Calculated properties

1. LiPmCu2As2 in P-3m1: a constant relaxation time in r²SCAN with spin-orbit coupling Seebeck coefficient without doping at 300 K -5 μV/K, Seebeck coefficient with 10²⁰ electrons per cm³ at 300 K from the bands alone -6 μV/K, Seebeck coefficient with 10²⁰ holes per cm³ at 300 K from the bands alone -2 μV/K
2. CaSe2Zr in R-3m, no. 166: r2SCAN share of sunlight that a flat surface absorbs 49 %, plasmonic quality −ε1/ε2 at 633 nm 0.19, reflectance at 633 nm 50 %, share of daylight that a film 10 nm thick passes 51 %
3. wolframite-type MgWO4 in P2/c: the Bethe-Salpeter equation (on r²SCAN's bands) binding energy of the lowest singlet exciton by the Bethe-Salpeter equation 1.190 eV, height of the first bright exciton above the lowest singlet 136 meV, separation of the lowest singlet from the first that isn't dark 136 meV, total oscillator strength of the first bright exciton 1.34 per nm³, best-polarised oscillator strength of the first bright exciton 4.0 per nm³, height of the lowest singlet exciton above the lowest triplet 280.9 meV
4. LiSr2Pt2 in Immm: r2SCAN density 8.11 g/cm³, energy above competing phases -8 meV/atom, cohesive energy 4.08 eV/atom, states at Fermi level 0.34 per eV per atom